{"compound": "Mo(PF3)5* on Si-terminated tetragonal MoSi2(112) precovered with 15.7 Si*/nm²", "system": "A = 1.65 nm²", "method": "optB88-vdW//rev-vdW-DF2", "remark": "the same calculation in rev-vdW-DF2 missed its lab check on clean surfaces; the surface itself rearranges; the layer rearranges into a lower form than its reference; the search may have missed a lower arrangement of the layer; the layer is metastable", "formation energy (against Mo(s), HF(g), PH3(g) and H2(g)) [eV]": -12.64, "change in adsorption energy from the clean surface (positive if weaker) [eV]": -1.19}